Calculated properties

* Fe6Co4NiPt in C2/m: GGA-PBE magnetic moment per atom 2.10 Bohr magnetons per atom
* Fe$_{3}$Sn, (0001)-cut slab, thickness ≈ 8 Å: optB88-vdW magnetic moment per atom 1.71 Bohr magnetons per atom